{"compound": "SiO2(101) (α-cristobalite, 4.9 single Si-OH/nm²)", "system": "ordered monolayer of the aminosilane C8H21NSi (O-H* + R-SiMe2(NMe2) → O-SiMe2R* + HNMe2, R = butyl), 2.45 molecules per nm², 2 per cell", "method": "optB88-vdW on rev-vdW-DF2 geometries", "remark": "not checked against measurements", "per-molecule reaction energy ΔEr (from the uncoated surface and gaseous reactant, ΔEr < 0 favorable) [eV]": -1.30}
{"compound": "bare monoclinic WO3(001)", "system": "ordered monolayer of the thiol C4H10S (R-SH → RS* + H*, R = butyl, H* on a surface anion), 3.69 molecules per nm², 2 per cell", "method": "r2SCAN+rVV10 on rev-vdW-DF2 geometries", "remark": "not checked against measurements; protons moved, so the layer isn't quite the equation's product", "per-molecule reaction energy ΔEr (from the uncoated surface and gaseous reactant, ΔEr < 0 favorable) [eV]": -1.24}
{"compound": "bare α-Al2O3(0001)", "system": "ordered monolayer of C6H6O (R-OH → RO* + H*, R = phenyl, H* on a surface anion), 5.11 molecules per nm², 2 per cell", "method": "optB88-vdW on rev-vdW-DF2 geometries", "remark": "not checked against measurements", "per-molecule reaction energy ΔEr (from the uncoated surface and gaseous reactant, ΔEr < 0 favorable) [eV]": -2.18}
{"compound": "(111)-oriented silicon passivated with one hydrogen atom on each topmost atom", "system": "ordered monolayer of the alkene C8H8 (Si-H* + R-CH=CH2 → Si-CH2CH2R*, R = phenyl), 3.13 molecules per nm², 2 per cell", "method": "rev-vdW-DF2", "remark": "not checked against measurements", "per-molecule reaction energy ΔEr (from the uncoated surface and gaseous reactant, ΔEr < 0 favorable) [eV]": -1.57, "monolayer formation energy per unit area from the uncoated surface and the gas (negative if favourable) [eV/nm²]": -4.9}
{"compound": "bare (111)-oriented Cu2O surface", "system": "ordered monolayer of the thiol C6H6S (R-SH → RS* + H*, R = phenyl, H* on a surface anion), 4.84 molecules per nm², 3 per cell", "method": "rev-vdW-DF2", "remark": "not checked against measurements; a non-stoichiometric surface may be more stable; the molecules pull a cation off the surface, and may etch it", "per-molecule reaction energy ΔEr (from the uncoated surface and gaseous reactant, ΔEr < 0 favorable) [eV]": -1.91, "monolayer formation energy per unit area from the uncoated surface and the gas (negative if favourable) [eV/nm²]": -9.2}
{"compound": "bare (110)-oriented tungsten surface", "system": "ordered monolayer of the alcohol C4H10O (R-OH → RO* + ½ H2, R = butyl), 3.54 molecules per nm², 1 per cell", "method": "BEEF-vdW on rev-vdW-DF2 geometries", "remark": "not checked against measurements", "per-molecule reaction energy ΔEr (from the uncoated surface and gaseous reactant, ΔEr < 0 favorable) [eV]": -1.46, "work function Φ of the uncoated substrate [eV]": 5.06}
{"compound": "bare GaN(10-10)", "system": "ordered monolayer of the thiol C8H18S (R-SH → RS* + H*, R = octyl, H* on a surface anion), 3.04 molecules per nm², 1 per cell", "method": "optB88-vdW on rev-vdW-DF2 geometries", "remark": "not checked against measurements", "per-molecule reaction energy ΔEr (from the uncoated surface and gaseous reactant, ΔEr < 0 favorable) [eV]": -3.68}
{"compound": "bare Cu(100)", "system": "ordered monolayer of the phosphonic acid C18H39O3P (R-PO(OH)2 → RPO3* + H2, R = octadecyl), 5.26 molecules per nm², 2 per cell", "method": "optB88-vdW on rev-vdW-DF2 geometries", "remark": "not checked against measurements", "per-molecule reaction energy ΔEr (from the uncoated surface and gaseous reactant, ΔEr < 0 favorable) [eV]": -2.58}